DFT results

## SnZrTe3S, nanosheet
r2SCAN results
remark: doubtful: the cell and its end members may not have kept one structure
enthalpy of mixing from the two-dimensional end members ZrSnTe4 and ZrSnS4 of the same structure type: -29.24 meV atom⁻¹